Simulation summary

At the r2SCAN level, Pd4TlAs2 (R-3m) shows an E_form of -0.25 eV/atom.
According to r2SCAN+rVV10, HgF2·H2O (Pcca) has an E_form of -1.33 eV/atom.
According to r2SCAN+rVV10, Mg4SbTe2I (I-42m) has an E_form of -0.82 eV/atom.
According to r2SCAN+rVV10, LiZn2AlS4 (Pc) has an E_form of -1.21 eV/atom.
At the r2SCAN level, LaSc2O4 (R-3m) shows an E_form of -3.51 eV/atom.
At the r2SCAN level, Ca2TiSnO6 (P2_1/c) shows an E_form of -2.96 eV/atom.
According to r2SCAN, PrNi4Cd (F-43m) has an E_form of -0.22 eV/atom.
According to r2SCAN, Rb2SrV2O6 (I4/mmm) has an E_form of -2.53 eV/atom.